{"formula": "monoclinic AlAsGa2P2", "sg": "Cm", "xc": "GFN1-xTB (tight binding)", "bulk modulus B [GPa]": 64}
{"formula": "rhombohedral GaHf2Mn3", "sg": "R-3m", "case": "-0.5% equibiaxial strain in (0001)", "xc": "HSE06", "calculated energy band gap [eV]": 0.00}